Within RPBE ΔSCF on r2SCAN+rVV10 geometries, a surface Ru atom (bonded to O and 9 Ru, and to Cl of the adsorbate; 1.1 Å below the adsorbate-free surface's top heavy atom; one of 3 alike) beside adsorbed atomic Cl on Ru(0001)-p(2×2)-O (θ = 1/4, hcp sites) (adsorbed at an areal density of 0.99/nm²) is found to have a core-level Ru 3d5/2 binding energy (from the Fermi level, calibrated to one measured line) of 280.20 eV and a core-level Ru 3d5/2 binding-energy shift (relative to the substrate's own line) of 0.20 eV.